Computed values

monoclinic YSc3Zr2N6 in C2/m, No. 12 by r²SCAN => density of states at the Fermi energy 0.20 per eV per atom
tetragonal Sc2Zr2BiAs in I4mm, No. 107 by r²SCAN => Sc 3d PDOS per atom integrated over occupied states 1.9, occupied Sc 3d band center relative to the Fermi level -1.69 eV, Zr 4d PDOS per atom integrated over occupied states 3.3, occupied Zr 4d band center relative to the Fermi level -1.69 eV, Bi 6s PDOS per atom integrated over occupied states 1.6, occupied Bi 6s band center relative to the Fermi level -11.78 eV
triclinic CuV2Te2O10 in P-1, No. 2 by r²SCAN => electron effective mass along a direction 3° from [11−1] 3.4 m_e, electron effective mass along a direction 6° from [1−1−1] 11 m_e
monoclinic Ba2Ni3Al9 in C2/c, No. 15 by r²SCAN => Vzz(Ba) 3.32 ×10²¹ V/m², Ba quadrupolar asymmetry parameter ηQ 0.19, magnitude of the Ba quadrupole coupling constant 18.9 MHz, highest nuclear quadrupole resonance frequency of barium 9.53 MHz
tetragonal CrTiTaO6 in P42nm, No. 102 by HSE06 => calculated energy gap 3.6 eV
monoclinic Ba8In2Si in C2/m, No. 12 by r²SCAN => local magnetic moment on In -0.07 μ_B, local magnetic moment on Si -0.10 μ_B
monoclinic La3Al2Ge4 in C2/m, No. 12 by r²SCAN => C46 21.5 GPa
trigonal MgInAlF6 in P312, No. 149 by r²SCAN => me* (DOS) 2.0 m_e, effective DOS Nc (T = 300 K) 7.3e+19 cm⁻³, energy separation between the two lowest conduction bands 1.36 eV, hole mass 1.8 m_e, m*_DOS,h 2.7 m_e, effective density of states in the valence band at room temperature 1.1e+20 cm⁻³
orthorhombic CsMnCl3·2H2O in Pcca, No. 54 by r2SCAN+U => average electron effective mass 0.46 m_e
Sr3Pd5Al6 in Pmmn by r²SCAN => ρλ figure of merit along the worst transport axis 48.1 ×10⁻¹⁶ Ω m²
orthorhombic Zr3Cu in Cmcm, No. 63 by r²SCAN => avg. Bader vol. (Zr) 20.3 Å³, avg. Bader vol. (Cu) 20.8 Å³
tetragonal VCoAl2 in P4/mmm, No. 123 by r²SCAN (remark: metallic, and in good metals electrons carry most of the heat) => K/G 1.51, longitudinal wave speed cL 7.45 km/s, transverse sound velocity 4.42 km/s, average sound velocity 4.89 km/s, Debye temperature TD 624 K, κL,min 1.7 W/m-K
Hf2Co3Si in P63/mmc by r²SCAN => Fermi-level density of states g(EF) in the presence of SOC 0.72 per eV per atom, cohesive energy including spin-orbit coupling 5.63 eV atom⁻¹
trigonal SrRuTeO6 in P312, No. 149 by r2SCAN shifted to the HSE06 gap => ordinary index no at 589 nm (E ⊥ c) 2.79, c-axis refractive index at 589 nm 1.95
Mn11Si5 in Pm-3m by r²SCAN => saturation magnetization 0.066 T, electron spin polarisation at εF 100 %
monoclinic Li3Sc2PuTe6 in C2/m, No. 12 by r2SCAN+rVV10 shifted to the HSE06 gap => calculated onset energy in excess of the band gap Eg 0.25 eV, photon energy hν at the 10 per micron onset of direct absorption 2.15 eV, direct-transition absorption coefficient α(589 nm) 8.1 per μm, limiting efficiency of a 0.5-micrometre-thick solar cell based on the direct absorption spectrum 26.9 %